DFT results

r2SCAN + spin-orbit coupling gives marcasite-type CoAs2 (after r2SCAN structural relaxation, unit cell with c < a < b) an areal ballistic conductance for transport normal to the (001) plane of 0.522 ×10¹⁵ S/m², an areal ballistic conductance for transport normal to the (100) plane of 0.208 ×10¹⁵ S/m², an areal ballistic conductance for transport normal to the (010) plane of 0.219 ×10¹⁵ S/m², an areal ballistic conductance for transport normal to the (110) plane of 0.210 ×10¹⁵ S/m², an areal ballistic conductance for transport normal to the (101) plane of 0.453 ×10¹⁵ S/m² and an areal ballistic conductance for transport normal to the (011) plane of 0.462 ×10¹⁵ S/m².

r2SCAN + spin-orbit coupling predicts that L10 PtZn (structure optimized with r2SCAN) has an areal ballistic conductance for transport normal to the (001) plane of 0.817 ×10¹⁵ S/m², an areal ballistic conductance for transport normal to the (100) plane of 0.640 ×10¹⁵ S/m², an areal ballistic conductance for transport normal to the (110) plane of 0.584 ×10¹⁵ S/m², an areal ballistic conductance for transport normal to the (101) plane of 0.693 ×10¹⁵ S/m² and an areal ballistic conductance for transport normal to the (111) plane of 0.651 ×10¹⁵ S/m².

DFT (r2SCAN) predicts that pyrite-type PtBi2 (space group Pa-3) (r2SCAN structure) (remark: without dispersion, so weakly bound layers or chains may lie too far apart) has an areal ballistic conductance for transport normal to the (001) plane of 0.259 ×10¹⁵ S/m², an areal ballistic conductance for transport normal to the (110) plane of 0.253 ×10¹⁵ S/m² and an areal ballistic conductance for transport normal to the (111) plane of 0.250 ×10¹⁵ S/m².

DFT-PBEsol gives RbAu3Ga2 (space group Pnma) (r2SCAN structure, axes b < c < a) an areal ballistic conductance for transport normal to the (111) plane of 0.269 ×10¹⁵ S/m².

hybrid DFT (HSE06) gives LaPtSi2 (space group Cmcm) (after r2SCAN structural relaxation, unit cell with c < a < b) an areal ballistic conductance for transport normal to the (111) plane of 0.474 ×10¹⁵ S/m².

LAK gives Y3Ge4 (space group Cmcm) (structure optimized with r2SCAN, axes chosen so that c > b > a) an areal ballistic conductance for transport normal to the (111) plane of 0.283 ×10¹⁵ S/m².

DFT (r2SCAN) predicts that La3Pd4Ge4 (space group Immm) (r2SCAN structure, axes a < b < c) has an areal ballistic conductance for transport normal to the (001) plane of 0.257 ×10¹⁵ S/m², an areal ballistic conductance for transport normal to the (100) plane of 0.516 ×10¹⁵ S/m², an areal ballistic conductance for transport normal to the (010) plane of 0.424 ×10¹⁵ S/m², an areal ballistic conductance for transport normal to the (110) plane of 0.474 ×10¹⁵ S/m², an areal ballistic conductance for transport normal to the (101) plane of 0.515 ×10¹⁵ S/m² and an areal ballistic conductance for transport normal to the (011) plane of 0.422 ×10¹⁵ S/m².

DFT (r2SCAN) gives Nb3Be2 (space group P4/mbm) (structure optimized with r2SCAN) an areal ballistic conductance for transport normal to the (001) plane of 0.896 ×10¹⁵ S/m², an areal ballistic conductance for transport normal to the (100) plane of 0.746 ×10¹⁵ S/m², an areal ballistic conductance for transport normal to the (110) plane of 0.691 ×10¹⁵ S/m², an areal ballistic conductance for transport normal to the (101) plane of 0.882 ×10¹⁵ S/m² and an areal ballistic conductance for transport normal to the (111) plane of 0.860 ×10¹⁵ S/m².

DFT-PBEsol gives L12 ScIn3 (structure optimized with r2SCAN) an areal ballistic conductance for transport normal to the (001) plane of 0.693 ×10¹⁵ S/m², an areal ballistic conductance for transport normal to the (110) plane of 0.690 ×10¹⁵ S/m² and an areal ballistic conductance for transport normal to the (111) plane of 0.678 ×10¹⁵ S/m².

r2SCAN + spin-orbit coupling predicts that AlB2-type ZrB2 (space group P6/mmm) (r2SCAN structure) has an areal ballistic conductance for transport normal to the (0001) plane of 0.305 ×10¹⁵ S/m², an areal ballistic conductance for transport normal to the (10-10) plane of 0.329 ×10¹⁵ S/m², an areal ballistic conductance for transport normal to the (11-20) plane of 0.330 ×10¹⁵ S/m² and an areal ballistic conductance for transport normal to the (10-11) plane of 0.328 ×10¹⁵ S/m².

DFT (r2SCAN) gives SrPd2Ge2 (space group I4/mmm) (structure optimized with r2SCAN) an areal ballistic conductance for transport normal to the (001) plane of 0.614 ×10¹⁵ S/m², an areal ballistic conductance for transport normal to the (100) plane of 0.684 ×10¹⁵ S/m², an areal ballistic conductance for transport normal to the (110) plane of 0.657 ×10¹⁵ S/m², an areal ballistic conductance for transport normal to the (101) plane of 0.686 ×10¹⁵ S/m² and an areal ballistic conductance for transport normal to the (111) plane of 0.670 ×10¹⁵ S/m².

DFT-PBEsol gives BaIr2P2 (space group I4/mmm) (structure optimized with r2SCAN) an areal ballistic conductance for transport normal to the (001) plane of 0.502 ×10¹⁵ S/m², an areal ballistic conductance for transport normal to the (100) plane of 0.512 ×10¹⁵ S/m², an areal ballistic conductance for transport normal to the (110) plane of 0.500 ×10¹⁵ S/m², an areal ballistic conductance for transport normal to the (101) plane of 0.516 ×10¹⁵ S/m² and an areal ballistic conductance for transport normal to the (111) plane of 0.505 ×10¹⁵ S/m².